Computed values

Cs3Na3H4F2 in Amm2 by r2SCAN meta-GGA -> effective mass of electrons 1.07 mₑ
Mg5ZnTe6 in P31m by GGA-PBEsol -> effective mass of electrons 0.16 mₑ
Pb3S2Br2 in C2/m by rSCAN -> effective mass of electrons 0.33 mₑ
Ba2SnS3 in C2/c by rev-vdW-DF2 -> effective mass of electrons 0.66 mₑ
monoclinic HfZnIn2N4 in Pm by HSE06 hybrid DFT -> effective mass of electrons 0.22 mₑ
Hf2ZrS2Se4 in P3m1 by DFT-LDA -> effective mass of electrons 0.53 mₑ
GaAsO4 in I-4 by BLYP -> effective mass of electrons 0.65 mₑ
HgZn4S2Se3 in R3m by SG4 -> effective mass of electrons 0.09 mₑ
monoclinic GaInCdSe2Te2 in C2 by SOGGA11 (remark: doubtful) -> effective mass of electrons 0.27 mₑ
Cd3Hg2S4Te in Imm2 by HSE06 hybrid DFT -> effective mass of electrons 0.10 mₑ
monoclinic HgZr2I2Br2 in C2/m by r2SCAN meta-GGA -> effective mass of electrons 0.95 mₑ
In2Al3As3P2 in Imm2 by EV93 -> effective mass of electrons 0.19 mₑ
monoclinic AgLi3Sr3BaAs4 in Cm by GGA-PBEsol (remark: doubtful) -> effective mass of electrons 0.37 mₑ
monoclinic Nb2MgO6 in C2/m by GGA-PBEsol (remark: doubtful) -> effective mass of electrons 1.60 mₑ
orthorhombic ZnCd2Mg2Se5 in Imm2 by HSE06 hybrid DFT -> effective mass of electrons 0.16 mₑ
triclinic Ta2Cs2TeSSe4 in P1 by HSE06 hybrid DFT -> effective mass of electrons 1.19 mₑ
BeCN2 in I-4m2 by DFT-LDA -> effective mass of electrons 0.77 mₑ
monoclinic NbTaZn4N6 in C2 by r2SCAN meta-GGA -> effective mass of electrons 0.73 mₑ
rhombohedral KF3 in R-3m by TASK (remark: doubtful) -> effective mass of electrons 5.11 mₑ
trigonal Cd2BeSe3 in P3m1 by HLE17 -> effective mass of electrons 0.19 mₑ
rhombohedral SnNaCl3 in R3c by r2SCAN meta-GGA -> effective mass of electrons 1.11 mₑ
orthorhombic Na5H4Cl in Immm by r²SCAN+D4 -> effective mass of electrons 0.57 mₑ
triclinic Pd2SiGeS8 in P-1 by rVV10 (remark: doubtful) -> effective mass of electrons 0.46 mₑ
rhombohedral InYSc6O12 in R-3 by rVV10 -> effective mass of electrons 2.37 mₑ